Computed values

Compound; Space group; Case; Theory; Remark; Result
third transition state in the aqueous cleavage of the Si-Si bond of SiF3-Si(GeH3)3 (a cluster model of SiGe) by water; -; "3 further explicit waters, in pure water, associative path; at this point: 2 H transfers"; B3LYP-D4/C-PCM; -; "silicon–silicon separation along the bond to the leaving group 4.056 Å; modulus of the imaginary frequency ω_i 67 cm⁻¹"
clean (0001) face of Al₂O₃ in the alpha phase; -; "surface Al atom (bonded to 3 O, and to Co of the adsorbate; 0.4 Å above the adsorbate-free surface's top heavy atom) beside the adsorbed product of the step CCTBA → CO* + C11H10Co2O5* (CCTBA dissociates at its Co-C bond), coverage 0.73 per nm²"; r2SCAN ΔSCF on r2SCAN+rVV10 geometries; "its lab check passed, but had no case like this; the product may have lower forms"; "XPS chemical shift of Al 2p3/2 from the substrate component -0.52 eV; Al 2p3/2 initial-state shift vs. the substrate line -0.36 eV; core-hole screening contribution to the Al 2p3/2 BE shift relative to the substrate signal -0.16 eV"
ordered ZnSe₀.₂₅S₀.₇₅; P4̄3m; Co at the Zn position (Co_Zn), an ordered alloy; r2SCAN with HSE06 band edges; "a further charge may be stable; a charge may not be stable; this method missed its lab check"; most positive stable charge 1 e
lone Pt adatom on F/Si(111) with every first-layer Si atom bearing one F; -; -; GGA-PBEsol; "the same calculation in r2SCAN+rVV10 missed its lab check on barriers; the adatom is metastable, as it's lower once it enters or rearranges the surface; it lies within the top layers, so is no ordinary adatom; the saddle lies beneath the surface; an idealized termination"; adatom migration barrier for hopping in the most favorable direction 0.318 eV